The point defect Cu_Au⁰ (11-fold site) in AgAu₄Cu₂ (space group Pbam, #55) (relative to the pure elements, supercell of 28 atoms) was studied in LDA (remark: doubtful: it includes the strain energy of another functional's geometry), where its formation energy equals 0.62 eV.
Within r²SCAN, a (110)-oriented film of Hf₂InZn (thickness ~8 Å, Ga replacing the outermost In atoms) is found to have a work function of 3.85 eV.
The point defect Ge_Cu in Ba₂CuO₃ (space group Immm, #71) (sublattice concentration 1/5) was studied in r²SCAN, where its substitution energy equals -0.87 eV.
A (010) slab of aluminium niobate (space group C2/c, #15) (t_film = 15.1 Å) was studied in GGA-PBEsol, where its ionization energy equals 6.98 eV.
Within vdW-DF-cx, the (110) surface of CaLa3Pt2 (space group Pmc21) (4.3 Å film) is found to have a work function of 1.74 eV.
wurtzite aluminum arsenide was studied in SG4, where its mean electron effective mass equals 0.29 m_e. Experiment gives AlAs (zincblende, F-43m) an electron mass of 0.35 m_e (300 K).
Within MS-PBEl, a (110) slab of HfO₄W (space group I4₁md, #109) (t_film = 9.6 Å) is found to have an electron affinity of 4.00 eV.
AlCo₂Ta (space group Fm3̄m, #225) was studied in GGA-PBEsol, where its lattice constant a equals 5.888 Å, its density equals 10.60 g/cm³, its mean distance to the nearest neighbour equals 2.550 Å and its mean distance from Ta to its 8 nearest neighbours equals 2.550 Å. Experiment gives it a = 5.93 Å (298 K).